## AlF3 adsorbed on Al/Ni-terminated NiAl(110)
rev-vdW-DF2 results
shortest Al–Ni bond length between adsorbate and surface: 2.33 Å
nearest-neighbour distance from adsorbate Al to surface Al: 2.87 Å
shortest F–Al bond length between adsorbate and surface: 1.92 Å
longest intra-adsorbate Al-F bond length: 1.81 Å